1. Ag5Cu4 (Fmm2, orthorhombic), (010) surface, t_film = 11.8 Å: DFT (r2SCAN) ⟨d_NN⟩ 2.583 angstrom, geometric slab thickness excluding atomic radii 9.954 angstrom, minimum interatomic distance 2.440 angstrom
2. In4GaAs3Sb2 (R3m), (11-20) surface, 6.6 Å film: hybrid DFT (HSE06) theoretical E_gap 0.85 eV
3. Ti6RhCu (Fmmm, orthorhombic), point defect Ni_Cu, substituted fraction x = 1/4: DFT (r2SCAN) a 6.067 angstrom, b-axis lattice constant 6.066 angstrom, c-axis length 13.60 angstrom, mean dopant–neighbour distance over the 8 closest atoms 2.641 angstrom, relative change in volume per atom -0.364 %
4. Ir4Co5 (I4/mmm, tetragonal), (110) surface, t_film = 11.0 Å: DFT (r2SCAN) net magnetization 1.28 Bohr magnetons per atom
5. CsCuZrSe3 (Cmcm, orthorhombic): hybrid DFT (HSE06) theoretical max. energy gap near E_F 1.063 eV, theoretical E_gap (HOMO-LUMO) 1.063 eV
6. L10 VIr, point defect Mo_Ir, substituted fraction x = 1/16: hybrid DFT (HSE06) density of states within about 0.4 eV of the Fermi energy 0.521 states/eV per atom
7. LaYGe3 (Cmcm, orthorhombic), (001) surface, t_film = 8.0 Å: DFT (LDA) WF 3.73 eV
8. Zr2RhNi6 (C2/m), (001) surface, 12.0 Å film: DFT (PBEsol) WF 4.92 eV
9. V4AuC2S (P-6m2, hexagonal), point defect Ti_V (site 2 of 2), substituted fraction x = 1/16: DFT (PBEsol) substitutional energy -0.79 eV
10. Ti4Nb3 (I4/mmm, tetragonal), (001) surface, t_film = 11.1 Å: HSEsol theoretical E_gap 0.00 eV
11. TiIr5 (Cmmm, orthorhombic), neutral point defect V_Ir (site 3 of 3), in the iridium-rich limit, using a cell of 36 atoms: MS-B86bl (remark: doubtful: it includes the strain energy of another functional's geometry) E_form 2.80 eV
12. Hf2TiCrN4 (I-4m2), (100) surface, 6.6 Å film: DFT (r2SCAN) (remark: doubtful) DOS spin polarization near E_F -21.71 %